Simulation summary

Crystal; Case; Method; Remark; Result
diamond cubic elemental silicon; carbon–carbon defect pair (C_Si–C_i), charge 0, D2d symmetry, atom: one of the defect's two C, with 1 C and 2 Si as neighbours; DFT (r2SCAN); the ground state's spin is unsure; "Einstein frequency along the stiffest axis (all other atoms fixed) 870 cm⁻¹; single-atom vibrational frequency along the axis of intermediate stiffness with all other atoms frozen 678 cm⁻¹; lowest principal Einstein frequency of the atom with the rest of the lattice held fixed 350 cm⁻¹"
6-cation-layer rutile (P42/mnm) SnO2(101) slab in vacuum; surface loading of 1 HF for every 27 Å² of each face; r2SCAN+rVV10; not checked against measurements; "average bond length of surface F bonded to 1 cation 1.97 Å; mean QTAIM charge of surface fluorine bonded to 1 cation -0.74 e; ⟨dM–O⟩ for surface μ_2-O 1.97 Å; avg. Bader charge of surface O (CN = 2) -1.21 e; ⟨dM–O⟩ for surface μ_3-O 2.09 Å; avg. Bader charge of surface O (CN = 3) -1.29 e"
isolated system of one neutral barium atom and one neutral bismuth atom; lowest state found, positive when the dipole vector (− to +) points toward Bi; scalar-relativistic r2SCAN; -; "dipole moment with the atoms 1.5 Å apart -4.63 D; dipole moment with the atoms 1.6 Å apart -1.54 D; dipole moment with the atoms 1.8 Å apart -1.79 D; dipole moment with the atoms 2 Å apart -2.40 D; dipole moment with the atoms 2.2 Å apart -5.07 D; dipole moment with the atoms 2.4 Å apart -6.99 D"
bare Cu(111); "reaction [C8H17S]* + HfCl4 → Cl* + [C8H17S]HfCl3 at a full inhibitor layer of 1-octanethiol (bound by OctSH → C8H17S* + ½ H2; 6.1 per nm²), 1.48 nm² cell"; rev-vdW-DF2//r2SCAN+rVV10; "not checked against measurements; from a constrained structure, not a true saddle"; "apparent activation energy relative to the separated reactants 3.63 eV; energy barrier with respect to the adsorbed state 3.92 eV"
bare Ir(111) surface; C atom (bonded to O and Co, and to 3 Ir of the surface) of intact adsorbed CoCp(CO)2, adsorbed at a surface density of 0.98 × 10¹⁴ per cm²; r2SCAN ΔSCF on r2SCAN+rVV10 geometries; "its lab check passed, but had no case like this; partly dissociated, with a bond stretched by over 18%; at best metastable, as a reacted form is lower"; C 1s binding energy (referenced to the Fermi level, calibrated to one measured line) 285.07 eV
amorphous InGaZnO4 of low density (5.24 g/cm³); 96 O atoms, defect-free, quenched sample 7; DFT (r2SCAN); "not checked against measurements; a learned potential made the glass"; "mean O 1s core-level binding-energy shift in the initial-state approximation for the 7 sites coordinated by 2 Ga and 1 Zn, referenced to the mean of all O sites 0.21 eV; initial-state O 1s core-level shift (CLS) from the mean binding energy of all O sites, averaged over the 3 with 3 Ga nearest neighbours 0.71 eV; mean O 1s core-level binding-energy shift in the initial-state approximation for the 5 sites coordinated by 1 Ga and 2 Zn, referenced to the mean of all O sites -0.23 eV; mean O 1s core-level binding-energy shift in the initial-state approximation for the 9 sites coordinated by 2 In and 1 Ga, referenced to the mean of all O sites -0.06 eV; mean initial-state O 1s BE of the 9 atoms with a first shell of 2 In, 1 Ga and 1 Zn minus that of all O atoms 0.20 eV; mean O 1s core-level binding-energy shift in the initial-state approximation for the 8 sites coordinated by 2 In and 1 Zn, referenced to the mean of all O sites -0.52 eV"
clean Ru(0001) vs. amorphous HfO2 with 6.7 OH/nm²; "initial uptake of HfI4 after the inhibitor acetylacetone (enol) (100 Pa; a layer with a one-molecule gap in each cell wherever it stays), precursor partial pressure 10 Pa"; transition-state theory on r2SCAN+rVV10 (no better than guessing on published processes); "this method missed its lab check on sticking probabilities; first steps on ideal surfaces, not a film's selectivity; one patch of a glass that a learned potential made; the limits are for a further step that takes 1 s or no time; this approach missed its lab check on selectivity; uptake on HfO2 is rough; uptake on Ru(0001) may be too high"; "lower limit of log10 of the uptake-rate ratio Ru(0001)/HfO2 at 150 °C 0.0; upper limit of log10 of the uptake rate on Ru(0001) over that on HfO2 at 150 °C 3.4"
cyclo[C(CH3)(SiH)CHCHCHCH] adsorbed on Sc/Si-terminated ScSi(010) (axes c < a < b); -; rev-vdW-DF2; the program warned about an electronic state; "sum of net atomic Bader charges over the adsorbate -0.95 e; change in work function due to adsorption of one adsorbate per 1.16 nm² 0.15 eV; highest harmonic vibrational frequency of the adsorbate 3099 cm⁻¹"
4H-SiC(0001), with one H on each top Si atom, after adsorbing 6.1 HF per nm²; removal of one surface atom as SiF4(g), 0.98 nm² supercell; HSE06//r2SCAN+rVV10; "not checked against measurements; a rebuilt layer, which a real surface needn't reach; an upper bound; on the hexagonally stacked one of this polytype's two terraces"; lowest removal energy found among the sites, with any ligands supplied by the surface 3.00 eV
amorphous Ga2O3 (a-Ga2O3); "O atom (neighbours Ga at 1.88 Å (which has 5 O), Ga at 1.89 Å (3 O), Ga at 1.95 Å (6 O); 3.36 Å from the defect) at an O vacancy (charge +1; the missing O was bonded to 2 Ga; nearest metals Ga at 1.9 Å, Ga at 2.9 Å, Ga at 3.1 Å, Ga at 3.4 Å and Ga at 3.5 Å)"; HSE06 on r2SCAN geometries; "not checked against measurements; a learned potential made the glass; this form is never the stable one in HSE06"; "A_iso(¹⁷O) -46.8 MHz; smallest-magnitude principal value of the ¹⁷O hyperfine tensor -32.4 MHz; intermediate-magnitude principal value of the ¹⁷O hyperfine tensor -33.1 MHz; principal value of A(¹⁷O) with the largest magnitude -75.0 MHz"
clean RuAl(110) surface; "Cl atom (in Cl3Nb; bonded to Nb; Cl-Nb 2.31 Å) of reacted NbCl5 (split into Cl3Nb (on Al and Ru) and 2 × Cl (on Al and Ru)), adsorbed at a surface density of 1.00 × 10¹⁴ per cm²"; PBEsol ΔSCF on r2SCAN+rVV10 geometries; "its lab check passed, but had no case like this; other products may be lower"; Cl 2p3/2 binding energy (referenced to the Fermi level, calibrated to one measured line) 198.37 eV
gas-phase reaction MoOF4 + cyclo[NHSiH2NHSiH2] → Mo(cyclo[NSiH2NHSiH2])(OH)F4; "second reactant: a molecular model of a silazane ring of two Si; surface modeled: silicon nitride"; ωB97X-D3(BJ); a structure keeps a stray imaginary mode; "molar activation entropy from infinitely separated reactants along the singlet reaction path at 1 bar and 298 K -169.3 J/(mol K); zero-point energy correction to the activation enthalpy from separated reactants (singlet pathway) -5.2 kJ mol⁻¹"